Computed values

Bi, slab cut parallel to the (11-20) plane, about 9 Å thick, with In for the outermost Bi
functional: HSEsol
computed E_gap: 0.00 eV

(10-10)-oriented K2TiF6 surface [P-3m1, trigonal], 19.8 Å film
functional: r2SCAN+D3(BJ)-ATM
conduction band minimum below the vacuum level: 2.41 eV

Ti2HfCN2 [P3m1, trigonal], under +2.4% of biaxial strain in the (0001) plane
functional: DFT (PBEsol)
density of electronic states g(E) within roughly 0.4 eV on either side of the Fermi level: 0.342 states/eV per atom

(1 1 0)-oriented LiRuGa2 surface [Fm-3m, cubic], 8.6 Å film
functional: DFT (PBE)
density of electronic states g(E) within roughly 0.2 eV on either side of the Fermi level: 0.397 states/eV per atom

(11-20)-oriented TiCrC2 surface [R-3m, rhombohedral], 7.3 Å film
functional: DFT (PBE)
remark: doubtful
density of electronic states g(E) within roughly 0.2 eV on either side of the Fermi level: 0.558 states/eV per atom

ordered Na0.75Li0.25Br0.5Cl0.5 [Cmm2, orthorhombic]
functional: DFT (PBE)
transverse elastic wave velocity in the polycrystal: 1.309 km/s
θD from elastic constants: 141.2 K

ordered W0.25Mo0.75O3 [Cm, monoclinic], two-dimensional (2D) nanosheet, 2 layers
functional: rev-vdW-DF2
computed lowest direct bandgap: 2.091 eV

BN [P-6m2], neutral N vacancy (site 1 of 2), 48-atom cell, N-rich
functional: r2SCAN meta-GGA
remark: doubtful: it includes the strain energy of another functional's geometry
formation energy E_f: 8.29 eV